First-principles data

- Zr2Fe2Al (Immm), uniaxial [100] strain of +3%: revTPSS calculated band gap 0.00 eV
- PbBrI (R-3m): r²SCAN+D3(BJ) calculated band gap 2.43 eV
- Ge2SSe3 (Cm), ε_biax = -2.4% in the (001) plane: HSE06+D3(BJ) calculated band gap 1.75 eV
- InGaS2 (Pmn21): HSE12s calculated band gap 2.16 eV
- ScGa4N5 (I4/m): HSE06 hybrid DFT calculated band gap 2.81 eV
- BeGaAlTe4 (I-4), ε_biax = -0.8% in the (001) plane: evGW0@r²SCAN calculated band gap 2.03 eV
- MgLaNi2Si2 (P-3m1): HSE06 hybrid DFT calculated band gap 0.00 eV
- ZrMn4Cu (F-43m): DFT-LDA calculated band gap 0.00 eV
- orthorhombic cupric telluride, ε_biax = +3% in the (001) plane: HSE12s+SOC calculated band gap 0.00 eV
- gallium bismide (Fm-3m): HSE06 hybrid DFT calculated band gap 0.00 eV
- LaPtSiN (P4/nmm): HISS calculated band gap 0.00 eV
- Ti2Ta3 (C2/m): OFR2 calculated band gap 0.00 eV
- Bi2GeO5 (Cmc21), +1.5% biaxial strain in the (100) plane: r2SCAN meta-GGA calculated band gap 2.91 eV [experimental value: Bi2GeO5 (orthorhombic, Cmc21): optical gap = 3.35 eV (powder, nanostructure, from absorption edge near 370 nm, nanosheet microflowers, UV-vis diffuse reflectance)]
- K2ScRuO6 (Fm-3m), on the lattice of K2LaRuO6: r²SCAN+rVV10 calculated band gap 0.00 eV
- MgAl (Cmmm), on the lattice of MgZn: HSE06 hybrid DFT calculated band gap 0.00 eV [experimental value: unstrained MgAl (phase not stated): band gap = 0 eV (metallic, no gap)]
- YCu2GeSi (I4mm): HSE06 hybrid DFT calculated band gap 0.00 eV